## Pca2_1 ZrO₂:Sn with 3.12% Sn on the cation sublattice and 1.56% uncompensated O vacancies on the O sublattice, σ = 0, single SQS configuration, Zr₃₁SnO₆₃
PBEsol results
remark: not checked against measurements
calculated E_gap (counting any defect levels): 2.5 eV

## Al-substituted rutile TiO₂ (16-f.u. supercell, 2 Al_Ti, 1 oxygen vacancy), lowest arrangement found, (101) film strained 50% of the way to the lattice of IrO2, space group Cm
HSE06 on r2SCAN+rVV10 geometries results
remark: not checked against measurements; the rutile cell can't hold a distortion that may lower it; functionals give different space groups; for one orientation of the dopants
calculated E_gap: 3.5 eV

## tetragonal (P4mm) phase of bulk BaTiO₃, at -3% biaxial strain in its (001) plane
LDA on r2SCAN+rVV10 geometries results
remark: not checked against measurements
calculated E_gap: 1.8 eV

## bulk wurtzite Al0.67Sc0.33N, ordered alloy with zigzag chains of the rarer cation, at +2% biaxial strain in its (0001) plane
PBEsol on r2SCAN+rVV10 geometries results
remark: not checked against measurements
calculated E_gap: 2.3 eV